[r2SCAN] polar orthorhombic (Pca21) ZrO2 with La on 6.25% of the cation sites and Nb on 6.25% of the cation sites, (001) film at +2% biaxial strain, one quasi-random Zr28La2Nb2O64 cell, lowest unconstrained path found for polarization reversal in 32 formula units (remark: not checked against measurements; the path passes a structure below both polar states): transition-state energy for polarization switching, relative to the initial polar state = 0.5 meV per formula unit
[harmonic transition-state theory on optB88-vdW//rev-vdW-DF2] the reaction N2H4* → 2 NH2* on Mo(110) precovered with 1.1 C6H6 per nm², 1.75 nm² cell (remark: the same calculation in rev-vdW-DF2 missed its lab check on clean surfaces' barriers; any barrier to entering the layer is left out): log10 of the reactive uptake coefficient at 300 °C, excluding site blocking by the layer = 0.0
[HSE06] Si_Al point defect close to the interface of amorphous Al2O3 on amorphous SiO2, 4.9 Å into the amorphous Al2O3 from interface 2, at a site bonded to 5 O (remark: one site in one model; the glass itself may hold the carrier; includes a wider rearrangement of the stack; not converged with the cell's size; this method missed its lab check; includes rebonding): ΔQ between the relaxed geometries of charge states +1 and -1 = 12.9 amu^½ Å
[HSE06] 4H-silicon carbide, C–Mg defect pair (C(Si)–Mg(Si)), on the hexagonal site of Si and the quasi-cubic site of Si, net spin 3 μB at charge +1 and 2 μB at charge 0 (remark: the spin is unsure; the carrier changes its orbital on the way; such barriers missed their lab check, and real ones can be far lower): classical thermal barrier for hole capture from the 1D configuration-coordinate model, starting charge state 0 = 0.00 eV, Marcus activation energy for hole capture by the defect in charge state 0 = 0.00 eV
[DD-PBE0 on HSE06 geometries] InGaZnO4 (P2/m), W on Ga's site, Ga and Zn ordered in rows, charge +2, spin 1/2, about Cs symmetry, nucleus: In with 6 O at 2.15 to 2.32 Å, 3.73 Å from the atom with the most spin (remark: sensitive to the k-mesh; the isotropic part lacks core polarization): isotropic hyperfine coupling constant a_iso for ¹¹⁵In = 78.5 MHz, anisotropic ¹¹⁵In hyperfine interaction constant b (A∥ = a + 2b) = 3.94 MHz
[rev-vdW-DF2] bare (0001) surface of θ-TaN ending in an Ta layer, ordered monolayer of the phosphonic acid C6H7O3P (R-PO(OH)2 → RPO3H* + ½ H2, R = phenyl), 3.84 molecules per nm², 2 per cell (remark: this kind of calculation missed its lab check; such changes were mostly too negative; not every molecule is bonded to the surface; a ring has leant over, and binds through its carbons; a proton has passed between the heads, so the equation gives their average form): work function change upon coating = -0.29 eV
[r2SCAN] amorphous ternary oxide containing indium and zinc in a mole ratio of 1 to 1, Zn atom (bonded to 4 O; 3.95 Å from the defect) at interstitial H (charge -1; as a hydroxyl; nearest metals In at 2.2 Å, Zn at 2.3 Å, Zn at 2.3 Å, Zn at 2.5 Å and Zn at 2.8 Å) (remark: such values missed their lab check; a learned potential made the glass; it may ionize in a larger cell; metals trap two of the electrons, and in HSE06 such forms are almost never as stable as charge +1): ⁶⁷Zn C_Q = 32.7 MHz, electric field gradient asymmetry parameter = 0.49
[r²SCAN molecular dynamics] WS2, recoiling W atom, 2H polytype, bonded to 6 S, 150-atom cell at 0 K, at r2SCAN+rVV10's lattice, kicked about 3° off the line of one of its bonds, towards that neighbour, 3° from pointing at a bonded neighbour, 130° from the c axis, on a line that passes 0.1 Å from the S atom 2.4 Å ahead, one trajectory after a recoil of 27.1 eV: PKA displacement at t = 9.47 fs = 0.49 Å, PKA displacement at t = 14.15 fs = 0.71 Å, PKA displacement at t = 18.99 fs = 0.91 Å, PKA displacement at t = 28.65 fs = 1.23 Å, PKA displacement at t = 42.26 fs = 1.65 Å, PKA displacement at t = 63.83 fs = 2.31 Å